{"compound": "orthorhombic Bi2CTi4", "space_group": "Pbam", "method": "r2SCAN", "mean Bader basin volume V_Bader of Ti [Å^3]": 12.1, "mean Bader basin volume V_Bader of C [Å^3]": 16.0, "mean Bader basin volume V_Bader of Bi [Å^3]": 32.7}
{"compound": "orthorhombic CrCuSe3Sr", "space_group": "Cmcm", "method": "r2SCAN", "mean Bader basin volume V_Bader of Sr [Å^3]": 18.7, "mean Bader basin volume V_Bader of Cu [Å^3]": 13.0, "mean Bader basin volume V_Bader of Cr [Å^3]": 11.4, "mean Bader basin volume V_Bader of Se [Å^3]": 28.3}
{"compound": "tetragonal SmTl", "space_group": "P4/mmm", "method": "r2SCAN", "mean Bader basin volume V_Bader of Sm [Å^3]": 22.1, "mean Bader basin volume V_Bader of Tl [Å^3]": 34.1}
{"compound": "orthorhombic AgBi3", "space_group": "Imm2", "method": "r2SCAN+rVV10", "mean Bader basin volume V_Bader of Ag [Å^3]": 21.1, "mean Bader basin volume V_Bader of Bi [Å^3]": 31.3}
{"compound": "C10H12CuN4O6", "space_group": "P-1", "method": "r2SCAN+rVV10", "mean Bader basin volume V_Bader of Cu [Å^3]": 10.1, "mean Bader basin volume V_Bader of C [Å^3]": 8.1, "mean Bader basin volume V_Bader of O [Å^3]": 16.5, "mean Bader basin volume V_Bader of N [Å^3]": 13.4, "mean Bader basin volume V_Bader of H [Å^3]": 3.9}
{"compound": "YMg4Au", "space_group": "P-62m", "method": "r2SCAN", "mean Bader basin volume V_Bader of Y [Å^3]": 20.6, "mean Bader basin volume V_Bader of Mg [Å^3]": 15.8, "mean Bader basin volume V_Bader of Au [Å^3]": 48.3}
{"compound": "CuFeS4", "space_group": "P2/m", "method": "r2SCAN", "mean Bader basin volume V_Bader of Cu [Å^3]": 10.5, "mean Bader basin volume V_Bader of Fe [Å^3]": 9.5, "mean Bader basin volume V_Bader of S [Å^3]": 17.4}
{"compound": "tetragonal Al7Ca2Zn", "space_group": "P4mm", "method": "r2SCAN", "mean Bader basin volume V_Bader of Ca [Å^3]": 14.8, "mean Bader basin volume V_Bader of Zn [Å^3]": 28.0, "mean Bader basin volume V_Bader of Al [Å^3]": 20.5}
{"compound": "monoclinic AuGa2Pd", "space_group": "P2_1/m", "method": "r2SCAN", "mean Bader basin volume V_Bader of Pd [Å^3]": 17.3, "mean Bader basin volume V_Bader of Au [Å^3]": 20.1, "mean Bader basin volume V_Bader of Ga [Å^3]": 13.3}
{"compound": "YAuAl4", "space_group": "Cmcm", "method": "r2SCAN", "mean Bader basin volume V_Bader of Y [Å^3]": 16.4, "mean Bader basin volume V_Bader of Au [Å^3]": 34.9, "mean Bader basin volume V_Bader of Al [Å^3]": 15.3}
{"compound": "triclinic CaO12Pb3Zr4", "space_group": "P1", "method": "r2SCAN", "mean Bader basin volume V_Bader of Ca [Å^3]": 12.7, "mean Bader basin volume V_Bader of Pb [Å^3]": 20.6, "mean Bader basin volume V_Bader of Zr [Å^3]": 10.1, "mean Bader basin volume V_Bader of O [Å^3]": 14.0}
{"compound": "trigonal CaMgPt2Si2", "space_group": "P-3m1", "method": "r2SCAN", "mean Bader basin volume V_Bader of Ca [Å^3]": 13.8, "mean Bader basin volume V_Bader of Mg [Å^3]": 5.1, "mean Bader basin volume V_Bader of Pt [Å^3]": 28.3, "mean Bader basin volume V_Bader of Si [Å^3]": 16.5}
{"compound": "tetragonal Ag2CaSn2", "space_group": "I4/mmm", "method": "r2SCAN", "mean Bader basin volume V_Bader of Ca [Å^3]": 16.2, "mean Bader basin volume V_Bader of Ag [Å^3]": 23.3, "mean Bader basin volume V_Bader of Sn [Å^3]": 29.8}
{"compound": "monoclinic BaCaGeO4", "space_group": "P2_1/m", "method": "r2SCAN", "mean Bader basin volume V_Bader of Ba [Å^3]": 25.1, "mean Bader basin volume V_Bader of Ca [Å^3]": 12.2, "mean Bader basin volume V_Bader of Ge [Å^3]": 7.8, "mean Bader basin volume V_Bader of O [Å^3]": 16.9}
{"compound": "C12H15NO5", "space_group": "P21", "method": "r2SCAN+rVV10", "mean Bader basin volume V_Bader of C [Å^3]": 8.0, "mean Bader basin volume V_Bader of H [Å^3]": 5.8, "mean Bader basin volume V_Bader of O [Å^3]": 15.5, "mean Bader basin volume V_Bader of N [Å^3]": 10.8}
{"compound": "trigonal O9ScSr3V2", "space_group": "P-3m1", "method": "r2SCAN+U", "mean Bader basin volume V_Bader of Sr [Å^3]": 15.6, "mean Bader basin volume V_Bader of Sc [Å^3]": 7.8, "mean Bader basin volume V_Bader of V [Å^3]": 6.3, "mean Bader basin volume V_Bader of O [Å^3]": 12.4}
{"compound": "monoclinic Cr4Cs2O13", "space_group": "P2_1/c", "method": "r2SCAN", "mean Bader basin volume V_Bader of Cs [Å^3]": 36.2, "mean Bader basin volume V_Bader of Cr [Å^3]": 7.4, "mean Bader basin volume V_Bader of O [Å^3]": 18.2}
{"compound": "tetragonal BaIn2La", "space_group": "P4/mmm", "method": "r2SCAN", "mean Bader basin volume V_Bader of Ba [Å^3]": 31.1, "mean Bader basin volume V_Bader of La [Å^3]": 26.9, "mean Bader basin volume V_Bader of In [Å^3]": 40.5}
{"compound": "Pd3Se2S", "space_group": "P42/mbc", "method": "r2SCAN", "mean Bader basin volume V_Bader of Pd [Å^3]": 18.5, "mean Bader basin volume V_Bader of Se [Å^3]": 20.6, "mean Bader basin volume V_Bader of S [Å^3]": 18.3}
{"compound": "Zn3(PO4)2", "space_group": "P21/c", "method": "r2SCAN", "mean Bader basin volume V_Bader of Zn [Å^3]": 9.7, "mean Bader basin volume V_Bader of P [Å^3]": 2.7, "mean Bader basin volume V_Bader of O [Å^3]": 13.8}
{"compound": "orthorhombic CaFe5Si3", "space_group": "Cmcm", "method": "r2SCAN", "mean Bader basin volume V_Bader of Ca [Å^3]": 13.5, "mean Bader basin volume V_Bader of Fe [Å^3]": 13.0, "mean Bader basin volume V_Bader of Si [Å^3]": 17.6}
{"compound": "Li2CoAgH6", "space_group": "P-3m1", "method": "r2SCAN", "mean Bader basin volume V_Bader of Li [Å^3]": 3.8, "mean Bader basin volume V_Bader of Co [Å^3]": 11.0, "mean Bader basin volume V_Bader of Ag [Å^3]": 27.4, "mean Bader basin volume V_Bader of H [Å^3]": 7.9}
{"compound": "trigonal Ag2GeLa2Si", "space_group": "P3m1", "method": "r2SCAN", "mean Bader basin volume V_Bader of La [Å^3]": 22.8, "mean Bader basin volume V_Bader of Ag [Å^3]": 23.0, "mean Bader basin volume V_Bader of Ge [Å^3]": 26.1, "mean Bader basin volume V_Bader of Si [Å^3]": 25.7}
{"compound": "α-Ce", "space_group": "Fm-3m", "method": "r2SCAN", "mean Bader basin volume V_Bader of Ce [Å^3]": 25.4}
{"compound": "rhombohedral FLaO", "method": "r2SCAN", "mean Bader basin volume V_Bader of La [Å^3]": 18.4, "mean Bader basin volume V_Bader of O [Å^3]": 15.4, "mean Bader basin volume V_Bader of F [Å^3]": 14.1}
{"compound": "orthorhombic As2Ba3NSr", "space_group": "Immm", "method": "r2SCAN+rVV10", "mean Bader basin volume V_Bader of Ba [Å^3]": 29.0, "mean Bader basin volume V_Bader of Sr [Å^3]": 19.0, "mean Bader basin volume V_Bader of As [Å^3]": 47.3, "mean Bader basin volume V_Bader of N [Å^3]": 17.4}
{"compound": "RbTlCaF4", "space_group": "I4mm", "method": "r2SCAN", "mean Bader basin volume V_Bader of Rb [Å^3]": 26.1, "mean Bader basin volume V_Bader of Tl [Å^3]": 31.4, "mean Bader basin volume V_Bader of Ca [Å^3]": 11.1, "mean Bader basin volume V_Bader of F [Å^3]": 16.6}
{"compound": "rhombohedral Au4Cu2GaSb", "space_group": "R-3m", "method": "r2SCAN", "mean Bader basin volume V_Bader of Cu [Å^3]": 12.0, "mean Bader basin volume V_Bader of Au [Å^3]": 20.2, "mean Bader basin volume V_Bader of Ga [Å^3]": 11.8, "mean Bader basin volume V_Bader of Sb [Å^3]": 21.3}
{"compound": "TlCdVCl6", "space_group": "C2/c", "method": "r2SCAN+U+rVV10", "mean Bader basin volume V_Bader of Tl [Å^3]": 32.2, "mean Bader basin volume V_Bader of Cd [Å^3]": 15.9, "mean Bader basin volume V_Bader of V [Å^3]": 9.4, "mean Bader basin volume V_Bader of Cl [Å^3]": 31.1}
{"compound": "half-Heusler GdPtSb", "method": "r2SCAN", "mean Bader basin volume V_Bader of Gd [Å^3]": 17.6, "mean Bader basin volume V_Bader of Pt [Å^3]": 26.1, "mean Bader basin volume V_Bader of Sb [Å^3]": 29.1}
{"compound": "tetragonal EuO4SrTi", "space_group": "I4mm", "method": "r2SCAN", "mean Bader basin volume V_Bader of Sr [Å^3]": 16.1, "mean Bader basin volume V_Bader of Eu [Å^3]": 17.4, "mean Bader basin volume V_Bader of Ti [Å^3]": 6.7, "mean Bader basin volume V_Bader of O [Å^3]": 13.4}
{"compound": "triclinic Cl10Gd6Rh", "space_group": "P-1", "method": "r2SCAN+rVV10", "mean Bader basin volume V_Bader of Gd [Å^3]": 18.3, "mean Bader basin volume V_Bader of Rh [Å^3]": 32.8, "mean Bader basin volume V_Bader of Cl [Å^3]": 32.6}